First-principles data

At the r2SCAN level, BaFeCoAs2 in I-4m2 shows an atomic volume of 20.8 A^3/atom.
According to r2SCAN, La2Ni17 intermetallic in No. 191 has an atomic volume of 12.8 A^3/atom.